Simulation summary

| Compound | Symmetry | Functional | Zero-frequency electronic refractive index | Optical dielectric constant | Optical constant n at 589 nm | Long-wavelength Δn | Birefringence at a wavelength of 589 nm | Abbe no. |
|---|---|---|---|---|---|---|---|---|
| Ca2Cl8PuTl | P2/m | r²SCAN+rVV10 shifted to the HSE06 gap | 1.70 | 2.90 | 1.72 | 0.029 | 0.030 | 46 |